First-principles data

Crystal; Symmetry; Method; Remark; Result
NiSbF; Pmmn, orthorhombic; hybrid DFT (HSE06); -; largest sphere-integrated Ni moment magnitude 0.72 μ_B
Pt2GaGe; Pmmn, orthorhombic; DFT (r2SCAN); -; calculated Eg (with SOC) 0.00 eV
SrYPt2; Pmn21; DFT (r2SCAN); metallic, and in good metals electrons carry most of the heat; "B/G 2.51; compressional wave velocity 3.53 km/s; speed of sound (transverse waves) 1.80 km/s; Debye-averaged speed of sound 2.02 km/s; Debye temperature 208 K; minimum lattice thermal conductivity 0.47 W/m-K"
Zn4In2O7; P6_3/mmc, hexagonal; DFT (r2SCAN); -; electron effective mass m* 0.22 m_0
Ag2GaAlO4; P-3m1, trigonal; r2SCAN shifted to the HSE06 gap; -; "index of refraction at 589 nm for light polarized perpendicular to the c-axis 2.33; index of refraction for c-polarized light (589 nm) 2.22"
Sr2AuO2F; R-3m, rhombohedral; r2SCAN with spin–orbit coupling; -; Eg (r2SCAN+SOC) 2.80 eV
LiUNbO6; P21/c; DFT (r2SCAN); -; formation energy per atom -3.00 eV/atom
Ru2Rh; Cmcm, orthorhombic; DFT (r2SCAN); -; "width of the hyperbolic region 0.00 eV; mean interband ε″ (800–2500 nm) 87"
BaSb2Se4; P2_1/c, monoclinic; hybrid DFT (HSE06); -; calculated bandgap energy 1.64 eV
CaCuSF; P4/nmm; DFT (r2SCAN); -; "shear modulus 40.7 GPa; elastic modulus 105 GPa; Poisson ratio 0.29; volumetric mass density 4.28 g/cm3; bulk modulus of elasticity 82.3 GPa; elastic anisotropy index Aᵁ 0.32"
Y3Pt8Cu; R3m; DFT (r2SCAN); -; "number of electrons in occupied 4d states per Y atom 2.0; barycentre of the filled part of the Y 4d band referenced to the Fermi energy -3.17 eV; number of electrons in occupied 5d states per Pt atom 9.0; barycentre of the filled part of the Pt 5d band referenced to the Fermi energy -3.54 eV; number of electrons in occupied 3d states per Cu atom 9.8; barycentre of the filled part of the Cu 3d band referenced to the Fermi energy -2.18 eV"
KW3Cl9; P-31m, trigonal; r2SCAN+U; -; "shear modulus 7.5 GPa; elastic modulus 19.2 GPa; Poisson ratio 0.27; volumetric mass density 4.48 g/cm3; bulk modulus of elasticity 14.2 GPa; elastic anisotropy index Aᵁ 0.51"